Formula & Theory & Remark & Rate constant k(400 °C) per path for terrace hops [s⁻¹] \\
\hline
a single Al adatom at an A step (with a square microfacet) of Pd(111) & transition-state theory on r2SCAN+rVV10 with PBEsol's prefactor & this method missed its lab check on barriers; the adatom is metastable, as it's lower once it enters or rearranges the surface; the slab's magnetism may be an artefact; only a scale, as the barrier is under 3 kT & 2.4e+11 \\